DFT results

a mean-field microkinetic model on RPBE//rev-vdW-DF2 (worse than guessing on published processes) gives thermal atomic layer deposition of Rh on Rh(211) using [RhCl(CO)2]2 and NH3 (doses: 10 Pa for 2 s then 100 Pa for 10 s, with 5 s purges) (remark: this model missed its lab check; every site acts as a step edge in the model; the model has no sink for the precursor's carbon, so any that stays limits growth; unlimited, CVD-like growth from an endless supply of gas) a net Rh growth per cycle (200 °C) of 13 atoms/nm², a net Rh growth per cycle (300 °C) of 1400 atoms/nm² and a net Rh growth per cycle (400 °C) of 25000 atoms/nm². a mean-field microkinetic model on optB88-vdW//rev-vdW-DF2 (worse than guessing on published processes) gives thermal ALD of RhSi on Si-terminated MnP-type RhSi(011) (axes b < a < c) from Rh(acac)(CO)2, then SiH3CH3 (doses: 10 Pa for 2 s then 100 Pa for 10 s, with 5 s purges, acac: acetylacetonate) (remark: this model missed its lab check; growth from the precursor alone may be false; the precursor already loosens a ligand as it lands; the model has no sink for the precursor's carbon, so any that stays limits growth; no growth of RhSi, with solid C favoured; that may be false, as this functional puts deposition too far uphill; not yet steady) a net Rh growth per cycle (100 °C) of 0.013 atoms/nm² and a net Si growth per cycle (100 °C) of 0.00 atoms/nm².